Formula, Symmetry, Case, Method, Energy relative to the unstrained cell [meV/atom], "Mean in-plane stress, positive in tension [GPa]"
Ni7Al2Ga2, "P-6m2, no. 187", -2% biaxial strain in the (0001) plane, PET-OMat-S (machine-learned potential), 11.77, -7.856